DFT results

gas-phase ligand exchange between ZnCl₂ and AlH(CH₃)₂ to form ZnHCl and Al(CH₃)₂Cl / PW6B95-D3(BJ)//ωB97X-D3(BJ) (remark: not checked against measurements) / reaction enthalpy at 298 K: -61.2 kJ/mol
a single Mo adatom on one layer of pseudomorphic W on Ta(110) / PBEsol (remark: not checked against measurements; the added element's arrangement is assumed) / hopping diffusion barrier in the easiest direction: 0.974 eV
bare α-Al2O3(0001), ordered monolayer of the sulfonic acid C8H18O3S (R-SO3H → RSO3* + H*, R = octyl, H* on a surface anion), 2.56 molecules per nm², 1 per cell / rev-vdW-DF2 (remark: this kind of calculation missed its lab check; such tilts were far too large) / tilt of the tails from the surface normal: 62 degrees
low-density a-InGaZnO₄ model with ρ = 4.75 g·cm⁻³, O atom (bonded to 2 In and 2 Ga; 3.13 Å from the defect) at an O vacancy holding two H (charge 0; as two H on metals; the missing O was bonded to 1 In, 1 Ga and 1 Zn; nearest metals Ga at 2.0 Å, Zn at 2.2 Å, In at 2.2 Å, Ga at 3.0 Å and Zn at 3.7 Å) / r2SCAN (remark: not checked against measurements; a learned potential made the glass; with the core hole its sign may differ) / initial-state O 1s binding-energy shift (relative to its element's mean in the defect-free film): 0.34 eV / initial-state O 1s binding-energy shift (relative to the same atom without the defect): -0.01 eV
zinc-blende GaP [F-43m], interstitial C / r2SCAN with HSE06 band edges (remark: a lower state may be missing; a charge may not be stable) / transition level above valence band (-1/-2): 2.21 eV / transition level below conduction band (-1/-2): 0.05 eV
bixbyite In₂O₃, Ge_In-N_O pair, C1 geometry, q = 0 / r2SCAN / bond length N-Ge (at the defect): 1.921 Å / net spin moment: 0 μB
titanium silicide TiSi [Pnma, no. 62], unsupported 0.65-nm-thick nanosheet with (100) faces, made, atomic layers: 8, termination: Ti on Si (both faces), unrelaxed first interlayer spacing: 0.86 Å, temperature: 300 K, current direction: [001] / RPBE on rescaled r2SCAN geometries (remark: not checked against measurements; very sensitive to the Fermi level) / ballistic conductance per width (Fermi level shifted by -0.2 eV): 4.30 G₀/nm / ballistic conductance per width (Fermi level shifted by -0.1 eV): 1.81 G₀/nm / ballistic conductance per width (Fermi level shifted by +0.1 eV): 3.17 G₀/nm / ballistic conductance per width (Fermi level shifted by +0.2 eV): 5.13 G₀/nm
amorphous InGaO_x (In/Ga = 3/1), O atom (bonded to 4 In at 2.08 to 2.35 Å), no defects, quench #3 / r2SCAN with semicore states (remark: such values missed their lab check; a learned potential made the glass) / quadrupole coupling C_Q of ¹⁷O: 4.10 MHz
gaseous SiCl4 / PBE0-D3(BJ) / dipole moment: 0.00 D / HOMO energy: -9.56 eV / calculated HOMO-LUMO gap: 8.68 eV / zero-point energy: 19.2 kJ/mol / standard entropy at 298 K: 332 J/(mol K)
amorphous In-Ga-Zn-O (In:Ga:Zn = 4:2:3), Zn atom (bonded to 4 O; 2.72 Å from the defect) at an O vacancy holding one H (charge -1; as H on metal; the missing O was bonded to 3 In; nearest metals In at 1.4 Å, In at 2.1 Å, In at 2.3 Å, Zn at 2.9 Å and Zn at 3.3 Å) / r2SCAN (remark: such values missed their lab check; a learned potential made the glass; it may ionize in a larger cell; metals trap two of the electrons, and in HSE06 such forms are almost never as stable as charge +1) / quadrupole coupling C_Q of ⁶⁷Zn: -18.0 MHz / field-gradient asymmetry η: 0.55
elementary step CH₂NH* + * → CH₂* + NH* on Ru(101̄1) / harmonic transition-state theory on r2SCAN+rVV10//rev-vdW-DF2 (remark: the same calculation in rev-vdW-DF2 missed its lab check on barriers) / log10 of the forward rate constant in s⁻¹ (200 °C): 0.4 / log10 of the forward rate constant in s⁻¹ (300 °C): 2.7 / log10 of the forward rate constant in s⁻¹ (400 °C): 4.4 / log10 of the backward rate constant in s⁻¹ (300 °C, per site at unit coverages): -6.0 / log10 of the reaction probability per collision from the gas (300 °C): 0.0
reaction CHCC* → CH* + C2* on Mo/Si-terminated tetragonal MoSi2(110) / rev-vdW-DF2 (remark: the saddle has no imaginary mode on a rigid slab; a much lower path may exist) / C-C distance in the transition state (breaking bond): 1.61 Å / net Bader charge on the adsorbate in the transition state: -2.86 e / zero-point correction to the forward barrier: -0.07 eV